Formula & Symmetry & Method & Remark & ΔE$_{mix}$ vs. P21/m ScSbSe$_{3}$ and P21/m ScSbS$_{3}$ [meV atom⁻¹] \\
\hline
Sc$_{2}$Sb$_{2}$SeS$_{5}$ & Pm, monoclinic & DFT-LDA & doubtful: it includes the strain energy of another functional's geometry & -0.032 \\